crystal & space group & case & method & computed VBM–CBM gap [eV] & lab value \\
\hline
SnGe3Se2Te2 & R3m & -2.25% uniaxial strain along [1-100], other dimensions held & LDA & 0.2 & - \\
Ti2InN & R3m & - & revTPSS & 0.0 & Ti2InN (Cr2AlC type, P63/mmc): band gap 0 eV (a metal, no gap) \\
monoclinic C$_{4}$Se$_{6}$ & #14 & - & r²SCAN+D3(BJ) & 1.3 & - \\
rhombohedral CaZn$_{3}$Se$_{3}$Te & #160 & - & GW (G0W0@r²SCAN) & 2.1 & - \\
monoclinic AgCu$_{3}$ & #12 & (001) plane strained biaxially by +2.4% & LDA & 0.0 & - \\
VNiSi3 & P2/m & - & PBEsol & 0.0 & - \\
orthorhombic C$_{2}$H$_{6}$Cl$_{5}$TaTe & #36 & P = 1 GPa & HSE06+D3(BJ) & 2.6 & - \\
K2TaBr6 & Fm-3m & +1.5% biaxial strain in the (001) plane, other dimensions held & PBEsol & 0.0 & - \\